Calculated properties

Crystal  Symmetry  System  Method  Result  experiment
(010) PtSiTi surface  Pnma, orthorhombic  7.6 Å thick  DFT-PBE  mean distance to the nearest neighbour 2.466 Å; distance between the film's outermost nuclei 6.076 Å; shortest distance between two atoms 2.360 Å  -
γ′-Fe$_{4}$N  -  -  r2SCAN+rVV10  density of states within about 0.4 eV of the Fermi level 0.670 states/eV per atom; spin polarisation near the Fermi level -74.34 %; largest spin moment on one atom 3.062 μB  ordered moment = 2 μB (perovskite type, for Fe, Fe(f) site)
Br$_{3}$Cr  -  2D form  PBE+rVV10L+U  theoretical band gap 2.2 eV  -
NbZn3  -  (111) film, about 9 Å thick  DFT-PBE  work function 4.2 eV  -